Calculated properties

Within HSE06 on r2SCAN geometries, an O atom (bonded to 2 In and 2 Ga; 3.97 Å from the defect) at an O vacancy (charge +2; the missing O was bonded to 2 In and 1 Ga; nearest metals In at 2.5 Å, In at 2.6 Å, Ga at 2.6 Å, Ga at 3.2 Å and Zn at 3.2 Å) in a-InGaZnO₄ model prepared by cooling at 3 K/ps (remark: such values missed their lab check; a learned potential made the glass) is found to have a quadrupole coupling C_Q of ¹⁷O of -1.97 MHz.